We ran r²SCAN+D3(BJ) on an atomically thin sheet of NbMo<sub>2</sub>Se<sub>6</sub> in Cm, monoclinic (1 monolayer) and found that its E<sub>vac</sub> − E<sub>F</sub> is 5.54 eV.

We ran hybrid DFT (HSE06) on a (0001) slab of Ag<sub>4</sub>Cu (slab thickness ca. 11 Å, Miller indices {111} referred to the underlying cubic lattice) and found that its E<sub>vac</sub> − E<sub>F</sub> is 4.46 eV.

When the (110) surface of RhAl4Ge in I41/amd (4.2 Å film) is calculated with DFT (r2SCAN), the E<sub>vac</sub> − E<sub>F</sub> is 4.68 eV.

When the (100) surface of MoIrAl in Imma (13.7 Å film) is calculated with GAM, the E<sub>vac</sub> − E<sub>F</sub> is 4.92 eV.

When a (10-10)-oriented surface of ZrNi<sub>3</sub>Ge<sub>2</sub> in P6<sub>3</sub>/mmc, hexagonal (10.3 Å slab) is calculated with MS-PBEl, the E<sub>vac</sub> − E<sub>F</sub> is 4.52 eV.

We ran r²SCAN+D4 on a (010)-oriented surface of La<sub>6</sub>SbBi<sub>5</sub> in C2/m, monoclinic (6.9 Å slab) and found that its E<sub>vac</sub> − E<sub>F</sub> is 3.53 eV.

We ran HISS on a (110) slab of Ta<sub>3</sub>W (thickness ~9 Å, V replacing the outermost W atoms) and found that its E<sub>vac</sub> − E<sub>F</sub> is 4.90 eV.

We ran hybrid DFT (HSE06) on the (001) surface of Ta2RuPt in C2/m (14.5 Å film) and found that its E<sub>vac</sub> − E<sub>F</sub> is 4.29 eV.

We ran hybrid DFT (HSE06) on a (100) slab of ordered In<sub>0.25</sub>Ga<sub>0.75</sub> (~8 Å thick ({110} of the parent tetragonal lattice), outermost Ga replaced by Sn) and found that its E<sub>vac</sub> − E<sub>F</sub> is 4.15 eV.

We ran HSE06+D3(BJ) on an atomically thin sheet of Ta<sub>2</sub>Mo<sub>3</sub>S<sub>10</sub> in Cm, monoclinic (2-layer stack) and found that its E<sub>vac</sub> − E<sub>F</sub> is 6.14 eV.

When a tin atom occupying a gallium lattice site (SnGa) (site 2 of 6) in a sheet of Ga<sub>6</sub>Te<sub>5</sub>Se (substituted fraction x = 1/18) is calculated with DFT (LDA) (remark: doubtful), the E<sub>vac</sub> − E<sub>F</sub> is 4.28 eV.

When a (100)-oriented surface of La<sub>2</sub>YNi in Pnma, orthorhombic (10.4 Å slab) is calculated with DFT (LDA), the E<sub>vac</sub> − E<sub>F</sub> is 3.09 eV.

When a (10-10)-oriented surface of BaRh<sub>2</sub>Sn in P6<sub>3</sub>/mmc, hexagonal (11.8 Å slab) is calculated with hybrid DFT (HSE06), the E<sub>vac</sub> − E<sub>F</sub> is 3.09 eV.

When the (100) surface of TiAlN in I-4m2 (6.2 Å film) is calculated with DFT (r2SCAN), the E<sub>vac</sub> − E<sub>F</sub> is 3.51 eV.

When a (11-20)-oriented surface of HfZrBiSb in P-3m1, trigonal (8.2 Å slab) is calculated with HSE12s, the E<sub>vac</sub> − E<sub>F</sub> is 4.42 eV.

When a (10-10)-oriented surface of Ca<sub>2</sub>CuAl<sub>3</sub> in P6<sub>3</sub>/mmc, hexagonal (4.8 Å slab) is calculated with DFT-PBEsol, the E<sub>vac</sub> − E<sub>F</sub> is 3.22 eV.

We ran SCAN on a (10-10)-oriented surface of Ta<sub>2</sub>Nb in P-3m1, trigonal (16.1 Å slab) and found that its E<sub>vac</sub> − E<sub>F</sub> is 3.93 eV.

We ran r²SCAN+SOC on a (0001)-oriented surface of Pt<sub>8</sub>Ag in P-31m, trigonal (20.4 Å slab) and found that its E<sub>vac</sub> − E<sub>F</sub> is 5.66 eV.

We ran HLE17 on the (110) surface of ZrIrPdAl in F-43m (4.5 Å film) and found that its E<sub>vac</sub> − E<sub>F</sub> is 4.17 eV.

When the (11-20) surface of Mn4AuC2As in P-6m2 (5.9 Å film) is calculated with DFT (r2SCAN), the E<sub>vac</sub> − E<sub>F</sub> is 4.43 eV.

We ran SG4 on a (0001)-oriented surface of Ni3Ti-type ZrPt<sub>3</sub> (20.8 Å slab) and found that its E<sub>vac</sub> − E<sub>F</sub> is 4.92 eV.

We ran vdW-DF-cx on a (110)-oriented surface of Pd<sub>2</sub>AuSn<sub>4</sub> in C2/m, monoclinic (3.7 Å slab) and found that its E<sub>vac</sub> − E<sub>F</sub> is 4.32 eV.

We ran DFT (r2SCAN) on a (100)-oriented surface of Zr<sub>2</sub>RuGe<sub>2</sub> in P4/mbm, tetragonal (12.9 Å slab) and found that its E<sub>vac</sub> − E<sub>F</sub> is 3.98 eV.

When the (101) surface of Ag9Cu in P4/mmm (11.3 Å film) is calculated with DFT-PBEsol, the E<sub>vac</sub> − E<sub>F</sub> is 4.32 eV.

When a (010)-oriented surface of WRuCu<sub>2</sub>Al<sub>6</sub> in Amm2, orthorhombic (6.4 Å slab) is calculated with hybrid DFT (HSE06), the E<sub>vac</sub> − E<sub>F</sub> is 4.58 eV.

When the (110) surface of NiCuAl2 in Fm-3m (8.2 Å film) is calculated with DFT-PBEsol, the E<sub>vac</sub> − E<sub>F</sub> is 4.73 eV.

When a (001)-oriented surface of Pd<sub>4</sub>Au<sub>3</sub>In<sub>2</sub> in C2/m, monoclinic (8.3 Å slab) is calculated with DFT (r2SCAN), the E<sub>vac</sub> − E<sub>F</sub> is 4.83 eV.

We ran hybrid DFT (HSE06) on the (110) surface of MgSc5Ir4 in P4/mmm (8.9 Å film) and found that its E<sub>vac</sub> − E<sub>F</sub> is 3.97 eV.

When a (110)-oriented surface of Sc<sub>6</sub>As<sub>2</sub>S in C2/m, monoclinic (7.0 Å slab) is calculated with hybrid DFT (HSE06), the E<sub>vac</sub> − E<sub>F</sub> is 3.46 eV.

We ran r²SCAN+SOC on an atomically thin sheet of silicon telluride (remark: doubtful) and found that its E<sub>vac</sub> − E<sub>F</sub> is 4.78 eV.

When a (001)-oriented surface of PtPd<sub>8</sub> in I4/mmm, tetragonal (3.9 Å slab) is calculated with BEEF-vdW, the E<sub>vac</sub> − E<sub>F</sub> is 5.34 eV.

When a (110) slab of MgMnRhPt (with a thickness of about 9 Å) is calculated with DFT (r2SCAN), the E<sub>vac</sub> − E<sub>F</sub> is 4.36 eV.